Simulation summary

With rev-vdW-DF2, we obtain for a 3-atom Pt cluster on bare α-Al2O3(0001) (unreacted with the surface) (remark: the same calculation in r2SCAN+rVV10 missed its lab check; the flat form isn't level) an energy of the heaped or upright form less the flat-lying form of 0.21 eV.

Calculations on a 5-atom Ag cluster on Al(111) (unreacted with the surface) with RPBE (remark: the same calculation in r2SCAN+rVV10 missed its lab check) yield an energy of the heaped or upright form less the flat-lying form of 0.39 eV.

With r2SCAN+rVV10, we obtain for Cu2 cluster adsorbed on monolayer WSe2 (unreacted with the surface) (remark: this method missed its lab check) an energy of the heaped or upright form less the flat-lying form of -0.14 eV.

Calculations on 6-atom Ag nucleus on a W(110) substrate (unreacted with the surface) with r2SCAN+rVV10 (remark: this method missed its lab check) yield an energy of the heaped or upright form less the flat-lying form of 0.86 eV.

With rev-vdW-DF2, we obtain for the Ir_n cluster (n = 4) on a clean wurtzite ZnO(10-10) slab (unreacted with the surface) (remark: the same calculation in r2SCAN+rVV10 missed its lab check; rests on an intact structure that is metastable against reacting with the surface; the flat form isn't level) an energy of the heaped or upright form less the flat-lying form of 0.24 eV.

Calculations on Nb6 cluster adsorbed on monolayer MoS2 (unreacted with the surface) with r2SCAN+rVV10 (remark: this method missed its lab check) yield an energy of the heaped or upright form less the flat-lying form of -2.44 eV.

Calculations on a 3-atom Mo cluster on the bare GaN(10-10) surface (unreacted with the surface) with r2SCAN+rVV10 (remark: this method missed its lab check; rests on an intact structure that is metastable against reacting with the surface) yield an energy of the heaped or upright form less the flat-lying form of 1.01 eV.

Calculations on a 6-atom Au cluster on bare Ta-terminated θ-TaN(0001) (unreacted with the surface) with RPBE (remark: the same calculation in r2SCAN+rVV10 missed its lab check; a larger cell may hold a lower, longer shape) yield an energy of the heaped or upright form less the flat-lying form of 0.82 eV.

With DFT (PBEsol), we obtain for a 4-atom Mn cluster on α-cristobalite SiO2(101) with 4.9 single silanols per nm² (unreacted with the surface) (remark: the same calculation in r2SCAN+rVV10 missed its lab check; rests on an intact structure that is metastable against reacting with the surface; the program warned about an electronic state; its magnetic state differs between methods) an energy of the heaped or upright form less the flat-lying form of -0.45 eV.

With r2SCAN+rVV10, we obtain for a 2-atom Cu cluster on bare hexagonal La2O3(0001) (unreacted with the surface) (remark: this method missed its lab check) an energy of the heaped or upright form less the flat-lying form of 0.32 eV.

Calculations on a 6-atom Mo cluster on bare C54-TiSi2(001) (unreacted with the surface) with RPBE (remark: the same calculation in r2SCAN+rVV10 missed its lab check; rests on an intact structure that is metastable against reacting with the surface; the thin slab distorts; the surface is metastable, as it has a lower form) yield an energy of the heaped or upright form less the flat-lying form of -0.21 eV.

With RPBE, we obtain for 5-atom Nb nucleus on a Cu(111) substrate (unreacted with the surface) (remark: the same calculation in r2SCAN+rVV10 missed its lab check) an energy of the heaped or upright form less the flat-lying form of 0.09 eV.

With DFT (PBEsol), we obtain for Sb_5 on clean β-Mo2N(001) (unreacted with the surface) (remark: the same calculation in r2SCAN+rVV10 missed its lab check; a much lower form may have been missed) an energy of the heaped or upright form less the flat-lying form of 1.50 eV.

With RPBE, we obtain for 6-atom Bi nucleus on a Ru(0001) substrate (unreacted with the surface) (remark: the same calculation in r2SCAN+rVV10 missed its lab check; a larger cell may hold a lower, longer shape) an energy of the heaped or upright form less the flat-lying form of 4.30 eV.

With HSE06+D3(BJ)//r2SCAN+rVV10, we obtain for Al4 cluster adsorbed on monolayer WS2 (unreacted with the surface) (remark: the same calculation in r2SCAN+rVV10 missed its lab check) an energy of the heaped or upright form less the flat-lying form of 0.73 eV.

Calculations on a 6-atom Ir cluster on bare WC(0001), ending in W (unreacted with the surface) with DFT (PBEsol) (remark: the same calculation in r2SCAN+rVV10 missed its lab check; a larger cell may hold a lower, longer shape) yield an energy of the heaped or upright form less the flat-lying form of 2.69 eV.